bismuth scandium oxide (BiScO4) in I-4m2, tetragonal by r2SCAN → calculated Kane energy at the minimum direct band gap 0.25 eV
lithium indium fluoride (LiInF2) in I4/mcm, tetragonal, gap: HSE06, wavelength: 589, thickness: 500 by r2SCAN+rVV10 → calculated Kane energy at the minimum direct band gap 7.88 eV
SrSb2Te8Se2 in C2221 by r2SCAN → calculated Kane energy at the minimum direct band gap 0.41 eV
copper(II) titanate (CuTiO3) in P-1, triclinic, gap: HSE06, wavelength: 193, thickness: 500 by r2SCAN+U → calculated Kane energy at the minimum direct band gap 0.00 eV
GaN3 in I4/mcm by r2SCAN → calculated Kane energy at the minimum direct band gap 1.74 eV
ZnGe4Se5 in R3m, rhombohedral by r2SCAN → calculated Kane energy at the minimum direct band gap 0.33 eV
SiP4SeCl2 in P-1, triclinic, gap: HSE06, wavelength: 589, thickness: 500 by r2SCAN → calculated Kane energy at the minimum direct band gap 1.71 eV
indium gallium nitride (InGa2N3) in P61, hexagonal by r2SCAN → calculated Kane energy at the minimum direct band gap 9.42 eV, calculated energy of the absorption threshold above the fundamental gap 0.03 eV